With HSE06 hybrid DFT, we obtain for Al on Si's site next to interstitial Li in α-quartz SiO2 [P3221] (in its lowest form at each charge) (remark: the supercell may bias an open shell's anisotropy; not checked against measurements) an ε(+1/0) − E_VBM at ΔV/V = -1.5% (hydrostatic) of 0.285 eV, an ε(+1/0) − E_VBM at ΔV/V = +1.5% (hydrostatic) of 0.264 eV, a thermodynamic transition level ε(+1/0) relative to the valence band maximum under -2% biaxial strain in the (001) plane of 0.300 eV, a thermodynamic transition level ε(+1/0) relative to the valence band maximum under +2% biaxial strain in the (001) plane of 0.246 eV, a CTL (+1/0) from the valence band edge at -1% strain, [100] uniaxial loading, most favourable orientation of 0.281 eV and a CTL (+1/0) from the valence band edge at +1% strain, [100] uniaxial loading, most favourable orientation of 0.263 eV.